Cr$_2$Hf$_2$C$_3$ (C2/m, #12) by r2SCAN+rVV10 => net moment 0.00 μB/atom
ZnCd$_4$Se$_5$ (I$\bar{4}$m2, #119) by r2SCAN+rVV10 => net moment 0.00 μB/atom
La2SiO5 (P21/c) by HSE06 hybrid DFT => net moment 0.00 μB/atom
VSrKO$_4$ (Pnma, #62) by r2SCAN+rVV10 => net moment 0.00 μB/atom
Ni$_3$NaH$_6$ (C2/m, #12) by r2SCAN meta-GGA => net moment 0.00 μB/atom
Sr-gehlenite (Al$_2$Sr$_2$SiO$_7$) (Cmm2, #35) by HSE06 hybrid DFT => net moment 0.00 μB/atom
ZnCaO$_2$ (Pnma, #62) by r2SCANh => net moment 0.00 μB/atom
Ta$_3$CoLu$_{12}$O$_{28}$ (C2, #5) by PBE0 (remark: the magnetic order is undecided) => net moment 0.05 μB/atom
PdTe$_2$ (P$\bar{3}$m1, #164) by optB86b-vdW => net moment 0.00 μB/atom
BiOS (I4/mmm) by r2SCAN meta-GGA => net moment 0.00 μB/atom
Nb$_4$PtSr$_{23}$O$_{32}$ (Pm, #6) by r2SCAN meta-GGA => net moment 0.03 μB/atom
HgTeO$_3$ (P$\bar{1}$, #2) by r2SCANh => net moment 0.00 μB/atom